gas-phase dissociative electron attachment e⁻ + Zr(NHtBu)(OMe)3 → Zr(OMe)3⁻ + NHtBu | ωB97M-V//ωB97X-D3(BJ) (remark: not checked against measurements) | thermochemical threshold at 0 K 3.76 eV
clean SnO₂(110) (rutile), band of the Sn-Cl stretch of Cl bonded to Sn (one mode per cell) at the reacting site after the step MoO2Cl2 → MoO2Cl* + Cl*, 1.3 nm² cell | rev-vdW-DF2 (remark: the product may have lower forms) | mean length of the bonds involved in the stretch 2.369 Å